Simulation summary

## YbMn₂As₂ (P3̄m1, no. 164)
HSE06 results
theoretical E_g (direct): 1.48 eV

## Ba₂SnAs₂ (P2₁/c, no. 14)
r²SCAN+rVV10 results
modulus of rigidity: 21.5 GPa
modulus of elasticity in tension: 53.9 GPa
Poisson's ratio: 0.25
density: 5.44 g/cm3
bulk modulus of elasticity: 36.4 GPa
elastic anisotropy (universal index): 1.2

## YZr₅Al₃ (P6₃/mcm, no. 193)
r²SCAN results
bulk resistivity times mean free path along the axis where the product is largest: 20.9 ×10⁻¹⁶ Ω m²

## Na₃Dy₂TmTe₆ (C2/m, no. 12)
r²SCAN+rVV10 results
d_NN(Tm–Te): 3.05 Å
d_NN(Dy–Te): 3.07 Å
d_NN(Na–Te): 3.20 Å

## Y₃Ir₂Ga (P4/mmm, no. 123)
r²SCAN results
ħω_p (intraband, unscreened): 4.86 eV
smallest eigenvalue of the unscreened plasma frequency tensor: 4.19 eV
energy of the lowest-lying plasmon: 13.49 eV
plasmonic quality factor −ε_1/ε_2 at 633 nm: 0.52
solar absorptance at zero transmittance: 39 %
light transmittance τ_v of a 10 nm layer: 36 %

## CaAgAu₂Al₂ (P3̄m1, no. 164)
r²SCAN results
E_f: -0.54 eV/atom

## Cu7Au3Al4 (C2/m)
r²SCAN results
CIE 1976 lightness: 77
CIELAB a* (+ red, − green): 6
b*: -1
C*_ab: 6

## C12H9Br2O4P (Pc)
r²SCAN+rVV10 shifted to the HSE06 gap results
static refractive index n(0): 1.77
electronic part of the relative permittivity (ε_el): 3.13
n at 589 nm: 1.81
birefringence in the long-wavelength limit: 0.090
589 nm birefringence: 0.101
Abbe number V_d: 27

## Ca₃Ni₂Zn₄ (C2/m, no. 12)
r²SCAN results
elastic stiffness C11: 65.6 GPa
elastic stiffness C12: 50.2 GPa
elastic stiffness C13: 28.6 GPa
elastic stiffness C22: 94.9 GPa
elastic stiffness C23: 40.4 GPa
elastic stiffness C33: 87.8 GPa

## C₁₀H₂₄BrN₂NaO₅ (C2, no. 5)
r²SCAN+rVV10 results
mean Bader effective charge Q_B of Na: 0.90 e
mean Bader effective charge Q_B of C: 0.53 e
mean Bader effective charge Q_B of O: -1.29 e
mean Bader effective charge Q_B of N: -1.04 e
mean Bader effective charge Q_B of H: 0.13 e
mean Bader effective charge Q_B of Br: -0.77 e

## CaCo₂Si (R3̄m, no. 166)
r²SCAN results
magnitude of C_Q(Co): 44.4 MHz
highest pure quadrupole resonance frequency of cobalt: 9.52 MHz
electric field gradient (EFG) V_zz at silicon nuclei: 6.07 ×10²¹ V/m²
EFG asymmetry (Si): 0.00

## Ba₄Au₃ (C2/m, no. 12)
r²SCAN results
elastic stiffness C46: 1.3 GPa

## ZnSnBiSb (R3m, no. 160)
r²SCAN+rVV10 results
ε_2 at 0.5 eV excluding the intraband (Drude) term: 20
ε_2 at 0.75 eV excluding the intraband (Drude) term: 14
ε_2 at 1 eV excluding the intraband (Drude) term: 13
ε_2 at 1.25 eV excluding the intraband (Drude) term: 13
ε_2 at 1.5 eV excluding the intraband (Drude) term: 11
ε_2 at 2 eV excluding the intraband (Drude) term: 10

## K₂GeF₆ (P3̄m1, no. 164)
r²SCAN results
basal-plane hole effective mass: 12 m₀
hole eff. mass (c direction): 24 m₀

## La₃Ta₂N₅S₂ (I4/mmm, no. 139)
r²SCAN shifted to the HSE06 gap results
static refractive index n(0): 3.06
electronic part of the relative permittivity (ε_el): 9.37
n at 589 nm: 3.28
birefringence in the long-wavelength limit: 0.300
589 nm birefringence: 0.151
direct optical absorption onset E_onset at 1 μm⁻¹: 1.23 eV

## Pb8Fe3F24 (P-1)
r²SCAN+U shifted to the HSE06 gap results
theoretical absorption onset energy minus bandgap: 1.75 eV
direct optical absorption onset E_onset at 10 μm⁻¹: 6.16 eV
absorption coefficient at 589 nm from direct transitions: 0.00 per μm
ideal PCE at 0.5 μm absorber thickness (direct transitions only): 0.5 %

## ordered HfSe₁.₅S₀.₅ (P3̄m1, no. 164)
r²SCAN + spin-orbit coupling results
spin-orbit splitting energy Δ_0 of the valence band: 0.47 eV
VB spin splitting: 0.00 meV
valence-band spin-splitting constant: 0.00 eV Å
spin splitting of the conduction band: 0.00 meV
spin-splitting parameter α of the conduction band: 0.00 eV Å

## C₁₈H₁₂CoN₂S₂ (P2₁/c, no. 14)
r²SCAN+rVV10 shifted to the HSE06 gap results
static refractive index n(0): 2.13
electronic part of the relative permittivity (ε_el): 4.55
n at 589 nm: 2.42
birefringence in the long-wavelength limit: 0.376
589 nm birefringence: 0.433
direct optical absorption onset E_onset at 1 μm⁻¹: 2.20 eV

## Hg2CdO2(SeO4) (P-1)
r²SCAN results
m_e* (7° from [100]): 0.29 m₀
effective mass of electrons at an angle of 20° to [011̄]: 0.43 m₀
effective mass of electrons at an angle of 18° to [11̄1̄]: 0.63 m₀

## Ag₃Au₅ (P1̄, no. 2)
r²SCAN results
DOS at the Fermi level: 0.26 per eV per atom

## AcPO₄ (P2₁/c, no. 14)
r²SCAN results
mean Ac Bader volume: 20.6 Å³
mean P Bader volume: 2.8 Å³
mean O Bader volume: 14.9 Å³

## ZnPdScO4 (C2/c)
r²SCAN results
conduction-band density-of-states effective mass: 0.66 m₀
effective conduction band density of states (300 K): 1.4e+19 cm⁻³
splitting between the lowest CB and the next like-spin CB: 0.43 eV
hole effective mass m_h*: 3.3 m₀
hole DOS mass m_dh: 6.3 m₀
300 K effective density of valence-band states N_V: 4e+20 cm⁻³

## La3Cu3Au2 (Cmcm)
r²SCAN results
atomic volume: 23.3 Å³ per atom

## Cr₂Ge₂O₇ (C2/m, no. 12)
r²SCAN+U results
bulk modulus divided by modulus of rigidity: 2.54
speed of sound (longitudinal): 7.47 km/s
sound velocity v_T (shear mode): 3.80 km/s
mean sound speed: 4.26 km/s
Debye temperature θ_D: 563 K
minimal lattice thermal conductivity (k_min): 1.7 W m⁻¹ K⁻¹

## Y₄Sc₂C₃S₃ (C2/c, no. 15)
r²SCAN results
B_0: 115 GPa

## Cr₄ZnC₂As (P6̄m2, no. 187)
r²SCAN results
elastic stiffness C11: 249 GPa
elastic stiffness C12: 109 GPa
elastic stiffness C13: 72.5 GPa
elastic stiffness C33: 205 GPa
elastic stiffness C44: 82.2 GPa

## RbHoSe₂ (R3̄m, no. 166)
HSE06 results
remark: 4f levels left out
theoretical E_g (direct): 3.60 eV

## HfAu₃ (I4/mmm, no. 139)
r²SCAN results
density of states at the Fermi level with spin-orbit coupling: 0.45 per eV per atom

## MnCmO3 (Pnma)
r²SCAN+U results
m_e* along b: 0.53 m₀
m_e* along a: 3.6 m₀
effective electron mass in the c direction: 4.4 m₀

## C₁₆H₁₅BrN₂O₂ (Cc, no. 9)
HSE06 results
theoretical E_g (direct): 2.13 eV
theoretical band-gap energy (incl. SOC): 2.13 eV

## HgC₃NH₄Cl₂ (P1̄, no. 2)
r²SCAN+rVV10 results
occupation n_2p per C atom: 2.9
VBM-referenced center of mass of the occupied C 2p partial DOS: -4.84 eV
occupation n_3p per Cl atom: 5.6
VBM-referenced center of mass of the occupied Cl 3p partial DOS: -1.85 eV

## FrRbBr₂ (R3̄m, no. 166)
r²SCAN+rVV10 results
conduction-band density-of-states effective mass: 0.36 m₀
effective conduction band density of states (300 K): 5.4e+18 cm⁻³
energy difference between the first and second conduction bands: 2.07 eV
hole effective mass m_h*: 4.0 m₀
hole DOS mass m_dh: 9.6 m₀
300 K effective density of valence-band states N_V: 7.4e+20 cm⁻³